Task: estimate the transition-state theory on ωB97M-V//r2SCAN+rVV10 result for the reaction O-[C4H12NSi]* + Hf(NMe2)4 → O-Hf(NMe2)3* + [C4H12NSi]NMe2* (Hf(NMe2)4 = tetrakis(dimethylamido)hafnium) at a full inhibitor layer of bis(dimethylamino)dimethylsilane (bound by SiMe2(NMe2)2 + H* → SiC4H12N* + C2H7N; 2.3 per nm²) on hydroxylated monoclinic ZrO₂(-111) facet bearing 4.5 bridging OH groups per square nanometer (1.33 nm² surface unit cell, gas-phase pressure of 10 Pa) (remark: not checked against measurements; from a constrained structure, not a true saddle; the final products' energy is unknown; the reference layer relaxed to a lower form; with estimated vibrations).
Answer: log10 of the net rate per site in s⁻¹, ignoring competing reactions (150 °C) -44.7, log10 of the net rate per site in s⁻¹, ignoring competing reactions (250 °C) -37.8 and log10 of the net rate per site in s⁻¹, ignoring competing reactions (350 °C) -33.0

Task: estimate the transition-state theory on r2SCAN+rVV10 result for the reaction [C8H17S]* + Hf(NMe2)4 → NMe2* + [C8H17S]Hf(NMe2)3 (Hf(NMe2)4 = tetrakis(dimethylamido)hafnium) at a full inhibitor layer of 1-octanethiol (bound by OctSH → C8H17S* + ½ H2; 6.1 per nm²) on clean copper (111) surface (1.48 nm² surface unit cell, gas-phase pressure of 10 Pa) (remark: not checked against measurements; a surface atom is drawn up, over an unknown barrier; an inhibitor lifts off the surface, over an unknown barrier; from a constrained structure, not a true saddle; the final products' energy is unknown; with estimated vibrations).
Answer: log10 of the net rate per site in s⁻¹, ignoring competing reactions (150 °C) -51.8, log10 of the net rate per site in s⁻¹, ignoring competing reactions (250 °C) -43.0 and log10 of the net rate per site in s⁻¹, ignoring competing reactions (350 °C) -36.9

Q: What does transition-state theory on optB88-vdW//r2SCAN+rVV10 give for the reaction MoO2Cl2 → MoOCl2* + O* at a full inhibitor layer of 1-hexyne (bound by BuCCH → C6H9* + ½ H2; 5.9 per nm²) on clean molybdenum (110) surface (1.54 nm² surface unit cell, gas-phase pressure of 10 Pa) (remark: not checked against measurements; from a constrained structure, not a true saddle; the inhibitors move aside, over an unknown barrier; the top may be a constrained point on the way into the layer; with estimated vibrations)?
A: The log10 of the net rate per site in s⁻¹, ignoring competing reactions (250 °C) is -22.6, the log10 of the net rate per site in s⁻¹, ignoring competing reactions (400 °C) is -17.7 and the log10 of the net rate per site in s⁻¹, ignoring competing reactions (550 °C) is -14.5.

Task: estimate the transition-state theory on optB88-vdW//r2SCAN+rVV10 result for the reaction Mo(PhEt)2 → C16H19Mo* + H* (by C-H scission; Mo(PhEt)2 = bis(ethylbenzene)molybdenum) at a full inhibitor layer of butylphosphonic acid (bound by BuPO3H2 → PC4H10O3* + ½ H2; 5.4 per nm²) on bare W(110) (1.48 nm² cell, gas at 10 Pa) (remark: not checked against measurements; from a constrained structure, not a true saddle; the final products' energy is unknown; with estimated vibrations).
Answer: log10 of the net rate per site in s⁻¹, ignoring competing reactions (150 °C) -77.6, log10 of the net rate per site in s⁻¹, ignoring competing reactions (250 °C) -63.3 and log10 of the net rate per site in s⁻¹, ignoring competing reactions (350 °C) -53.6

Task: estimate the transition-state theory on rev-vdW-DF2//r2SCAN+rVV10 result for the reaction tBuCOOH → O2CtBu* + H* (by O-H scission; tBuCOOH = pivalic acid) on amorphous HfO₂ surface with an OH density of 6.7 nm⁻² (1.19 nm² surface unit cell, gas-phase pressure of 10 Pa) (remark: this method missed its lab check on sticking probabilities; a lower path may exist; an unconfirmed saddle; one patch of a glass that a learned potential made; other bonds change too; the product can fall back, so it assumes a further step that takes 1 s; with estimated vibrations).
Answer: log10 of the net rate per site in s⁻¹, ignoring competing reactions (150 °C) 1.3, log10 of the net rate per site in s⁻¹, ignoring competing reactions (250 °C) -0.4, log10 of the net rate per site in s⁻¹, ignoring competing reactions (350 °C) -2.6 and log10 of the net rate per site in s⁻¹, ignoring competing reactions (450 °C) -4.2

Q: What does transition-state theory on HSE06-D3(BJ)//r2SCAN+rVV10 give for the reaction O-H* + Ru(EtCp)2 → O-Ru(EtCp)* + EtCpH (Ru(EtCp)2 = bis(ethylcyclopentadienyl)ruthenium) at a full inhibitor layer of (dimethylamino)trimethylsilane (bound by SiMe3(NMe2) + H* → SiC3H9* + C2H7N; 2.7 per nm²) on amorphous WO3 with 4.1 OH per nm² (a model of tungsten's native oxide) (1.46 nm² cell, gas at 10 Pa) (remark: not checked against measurements; a higher saddle may lie on the way; an unconfirmed saddle; one patch of a glass that a learned potential made; with estimated vibrations)?
A: The log10 of the net rate per site in s⁻¹, ignoring competing reactions (150 °C) is -40.3, the log10 of the net rate per site in s⁻¹, ignoring competing reactions (250 °C) is -32.8 and the log10 of the net rate per site in s⁻¹, ignoring competing reactions (350 °C) is -27.7.

Task: estimate the transition-state theory on r2SCAN+rVV10 result for the reaction HfCl4 → HfCl3* + Cl* at a full inhibitor layer of aniline (bound by aniline + OH* → C6H6N* + H2O; 4.3 per nm²) on amorphous InGaZnO4 with 6.9 OH per nm² (1.16 nm² cell, gas at 10 Pa) (remark: not checked against measurements; an unconfirmed saddle; one patch of a glass that a learned potential made; the product can fall back, so it assumes a further step that takes 1 s; the slab has a lower form; with estimated vibrations).
Answer: log10 of the net rate per site in s⁻¹, ignoring competing reactions (150 °C) -16.4, log10 of the net rate per site in s⁻¹, ignoring competing reactions (250 °C) -15.9 and log10 of the net rate per site in s⁻¹, ignoring competing reactions (350 °C) -15.6

Q: What does transition-state theory on HSE06-D3(BJ)//r2SCAN+rVV10 give for the reaction O-H* + SiMe2(NMe2)2 → O-SiMe2(NMe2)* + HNMe2 (SiMe2(NMe2)2 = bis(dimethylamino)dimethylsilane) on model SiOCH: methylated a-SiO₂, 2.8 Si-CH₃ nm⁻², 1.4 OH nm⁻² (1.45 nm² surface unit cell, gas-phase pressure of 10 Pa) (remark: r2SCAN+rVV10 missed its lab check on sticking probabilities; one patch of a glass that a learned potential made; the slab may have a lower form)?
A: The log10 of the net rate per site in s⁻¹, ignoring competing reactions (150 °C) is -0.7, the log10 of the net rate per site in s⁻¹, ignoring competing reactions (250 °C) is -1.2, the log10 of the net rate per site in s⁻¹, ignoring competing reactions (350 °C) is -1.5 and the log10 of the net rate per site in s⁻¹, ignoring competing reactions (450 °C) is -1.7.